crystal; symmetry; system; method; remark; result
gallium arsenide GaAs; F-43m, no. 216; carbon on the arsenic sublattice at the As core of an undissociated 60° perfect dislocation, Burgers vector 1/2⟨110⟩, line along ⟨110⟩, glide plane (111), core structure: glide set, with a 5/7 ring and a single period, one defect per 16.0 Å of line; DFT-r2SCAN; "not checked against measurements; includes the potential of a charged line, which depends on the cell"; ε(+1/-1) − E_VBM,bulk at the core 0.38 eV
Si; Fd-3m; Si vacancy at the 30° Shockley partial, Burgers vector 1/6⟨112⟩, line along ⟨110⟩, glide plane (111), core structure: glide set, with its core atoms paired along the line, one defect per 15.4 Å of line; DFT-r2SCAN; not checked against measurements; "ε(+1/0) − E_VBM in the bulk 0.03 eV; ε(0/-1) − E_VBM in the bulk 0.56 eV; ε(-1/-2) − E_VBM in the bulk 0.70 eV"
SiC; P63mc; interstitial Si at the C core of the basal 30° Shockley partial, 4H polytype, Burgers vector 1/3⟨1-100⟩, line along ⟨11-20⟩, glide plane (0001), core structure: glide set, with its core atoms paired along the line, one defect per 12.3 Å of line; DFT-r2SCAN; not checked against measurements; "ε(+2/+1) − E_VBM,bulk at the core 0.77 eV; ε(+1/0) − E_VBM,bulk at the core 1.16 eV; ε(+3/+2) − E_VBM in the bulk 0.53 eV; ε(+2/0) − E_VBM in the bulk 1.80 eV"
gallium nitride GaN; P6_3mc, no. 186; Ga-site Ti at a c-type TSD, b = [0001], u = [0001], lowest-energy core of those found, linear defect density 1/(10.4 Å); DFT-r2SCAN; not checked against measurements; ε(+1/0) − E_VBM,bulk at the core 2.19 eV